DFT results

Calculations on the reaction Zr(OH)* + F* + H2O(g) → Zr(OH)2* + HF(g) at a top Zr atom (originally bonded to 6 F; already out on the surface, 6.4 Å from its lattice site) on fluorinated m-ZrO2(-111) with 18.0 F/nm² (with surface reconstruction, 1.33 nm² surface cell) with ωB97M-V//r2SCAN+rVV10 (remark: not checked against measurements; a state may be metastable; includes a rearrangement of the surface; the surface has many rebuilt forms, and lower ones may exist; the surface is metastable, as it has a lower form) yield a reaction energy of the ligand's uptake of 0.04 eV.